Calculated properties

harmonic transition-state theory on r2SCAN+rVV10//rev-vdW-DF2 run on reaction CH3C(CH2)CH2* → tmm* + H* on Al/Ru-terminated RuAl(110), tmm: trimethylenemethane (remark: the same calculation in rev-vdW-DF2 missed its lab check on barriers; a stray imaginary mode, so a lower structure may lie near; the slab's lower magnetic state isn't used) finished: log10 k_fwd (s⁻¹) at 200 °C = 7.9, log10 k_fwd (s⁻¹) at 300 °C = 8.9, log10 k_fwd (s⁻¹) at 400 °C = 9.6, log10 of the reverse rate constant in s⁻¹ at 300 °C, per site at unit coverages = 6.5
B3LYP-D4/C-PCM run on the aqueous cleavage of the Ti-O bond of Ti(OH)3-OTi(OH)3 (a cluster model of TiO2) by acid hydrolysis with H3O⁺, no further explicit waters, etchant at 1 mol/L, hydrolysis (remark: this method missed its lab check; the metal has fewer neighbors than in many solids, so may react far more easily than its film; the metal may hold too few waters; with so few waters the barrier may be far off; ωB97M-V's barriers on metals are below measured ones; forms with a further bridge, which can be much lower, were left out) finished: ΔG at 25 °C from the lower to the upper of the two points defining the ωB97M-V barrier = 53.8 kJ/mol
ωB97M-V//ωB97X-D3(BJ) run on gas-phase reaction HfCp2Cl2 + Si(NH2)4 → Hf(NH2)CpCl2 + Si(NH2)3(cyclo[CHCHCHCHCH]), second reactant: a molecular model of an amino group; surface modeled: silicon nitride (remark: another of the model's groups binds in the highest saddle, which may lie too low) finished: κ_Eck at 100 °C for the highest-lying TS = 1, κ_Eck at 200 °C for the highest-lying TS = 1, κ_Eck at 300 °C for the highest-lying TS = 1, κ_Eck at 400 °C for the highest-lying TS = 1
HSE06 on r2SCAN+rVV10 geometries run on P42/nmc tetragonal ZrO2 containing 6.25% zinc and 6.25% tungsten on the metal sites, zero stress, one Zr28Zn2W2O64 special quasirandom structure (SQS) (remark: not checked against measurements) finished: computed energy band gap (counting any defect levels) = 4.3 eV
RPBE + transition-state theory with a kT/h prefactor run on intact Si–O bond close to the SiO2/polar-face GaN interface, 1.3 Å into the amorphous SiO2 from interface 1, the Ga face, (0001), of GaN against SiO2, total charge 0, reaction: Si-O + NH3 → Si-NH2 + H-O (remark: one path at one site in one model; not checked against measurements) finished: log10(kf/s⁻¹) with zero-point energy correction at 125 °C = -26.5, log10(kf/s⁻¹) with zero-point energy correction at 400 °C = -10.2, log10 of the backward rate constant in s⁻¹, including ZPE correction, at 125 °C = -23.1, log10 of the backward rate constant in s⁻¹, including ZPE correction, at 400 °C = -8.1
HSE06 on r2SCAN geometries run on a-Ga-Zn-O (cation ratio Ga:Zn = 1:5), Zn atom (bonded to 4 O; 3.53 Å from the defect) at an O vacancy (charge 0; the missing O was bonded to 1 Ga and 2 Zn; nearest metals Ga at 1.5 Å, Zn at 1.5 Å, Zn at 1.8 Å, Ga at 3.1 Å and Zn at 3.2 Å) (remark: such values missed their lab check; a learned potential made the glass) finished: ⁶⁷Zn quadrupolar coupling constant C_Q = -17.5 MHz
r2SCAN+rVV10 run on α-cristobalite SiO2(101) with a single-silanol density of 4.9 nm⁻², loss peak (mostly the scissor of OH2 bonded to La) in the infrared difference spectrum (after less before, reacting groups only, field normal to the surface, 20 cm-1 line width) of the step La-O-H* + HfCl4 → La-O-HfCl3* + HCl (earlier: LaCp3 binds at O-H and loses Cp as CpH, then H2O replaces the grafted group's Cp with OH, releasing CpH (twice)), lateral cell size 1.6 nm² (remark: not checked against measurements; other bonds also changed, which the equation doesn't show; the product may have lower forms) finished: infrared (IR) absorption intensity lost per simulation cell, as for one line of the same height = 36 km/mol
HSE06-D3(BJ) on r2SCAN+rVV10 geometries run on bilayer of HfSSe (Se-Hf-S from the bottom) on HfSSe (S-Hf-Se from the bottom) in AbC AcB stacking, site letters run upward through the stack, cations lowercase and anions uppercase (remark: not checked against measurements) finished: electrostatic potential jump from the vacuum below to the vacuum above = 57.1 mV